DFT results

formula	space group	functional	result
junction between LaLu₀.₅Al₀.₅O₃ and PbZrO₃ grown on NdScO₃(001)	-	a dielectric-dependent hybrid with spin–orbit coupling	ΔEv (LaLu0.5Al0.5O3 relative to PbZrO3) -0.788 eV; calculated band gap of LaLu0.5Al0.5O3 6.44 eV; calculated band gap of PbZrO₃ 3.32 eV
Fm-3m HfO2(111) on P63/mmc K3P(0001)	-	r2SCAN+rVV10 with HSE06 band edges	ΔEv (HfO₂ relative to K₃P) -4.66 eV; ΔEc (HfO₂ relative to K₃P) -0.105 eV
FeZn	P4/mmm	DFT-r2SCAN	density 8.04 g/cm^3; energy above the lowest-energy combination of other phases 10 meV per atom; atomization energy per atom 3.08 eV atom⁻¹; total DOS at the Fermi energy 0.40 per eV per atom
Zr6ZnTl	P4/mmm	DFT-r2SCAN	ΔHf -0.14 eV atom⁻¹